Simulation summary

breaking of the silicon-silicon bond in Si(SiH<sub>3</sub>)F<sub>2</sub>-SiH<sub>3</sub> (a molecular model of silicon) by liquid water, 3 additional explicit water molecules, pure water, associative mechanism by ωB97M-V/SMD//B3LYP-D4 (remark: this method missed its lab check; the change with temperature is unreliable) -> Gibbs free energy barrier at 80 °C (largest rise from the reactants or any preceding minimum) 88.6 kJ/mol, log10 of the Eyring rate constant per bond (s⁻¹) in pure water at 80 °C -0.2, Gibbs free energy barrier at 160 °C (largest rise from the reactants or any preceding minimum) 102.3 kJ/mol, log10 of the Eyring rate constant per bond (s⁻¹) in pure water at 160 °C 0.6
the asymmetric 48.9° grain boundary (1 -4 0)/(-10 -2 7) (Σ51) in L12 Al3Sc by LAK + Landauer transport (remark: the same calculation in r2SCAN missed its lab check on pure metals' clean boundaries) -> specific resistance (resistance × area) 2.04 fΩ m², average electron reflection coefficient, incident from the (1 -4 0) grain 54.3 %, average electron reflection coefficient, incident from the (-10 -2 7) grain 53.3 %, area-normalised Landauer conductance, G/A 0.2642 ×10¹⁵ S/m²